DFT results

KY2CuO4 [P-3m1, #164], temperature: 300; Boltzmann equation in r2SCAN; avg. lattice thermal conductivity (LTC) at 300 K with the r2SCAN meta-GGA 7.7 W m-1 K-1; minimum over directions of the lattice thermal conductivity κ_l at 300 K from r2SCAN Boltzmann transport 4.81 W m-1 K-1; ratio of κ_L in the most conductive direction to that in the least conductive at 300 K (Boltzmann transport, r²SCAN) 1.90; ⟨Γ/ω⟩ (phonon BTE, r2SCAN, 300 K) 1.9 %; fraction of the phonon thermal conductivity carried by interband tunneling at 300 K (r2SCAN BTE) 3 %
KAgMg2F6 [P4/mmm, #123]; r2SCAN; E_f -3.17 eV/atom